{"compound": "free-standing (100) slab of polar orthorhombic (Pca21) ZrO2 with 2 cation layers", "system": "polar axis [001], H2O-covered surfaces (2 H2O/26 Å² each)", "method": "r2SCAN on r2SCAN+rVV10 geometries", "remark": "not checked against measurements", "relative energy ΔE taking the bulk m-phase (P21/c) and isolated H2O at 0 K as zero [meV per cation]": -54.1, "polymorph energy of the bulk from which the slab was cut, measured from the monoclinic (P21/c) bulk [meV per cation]": 50.0}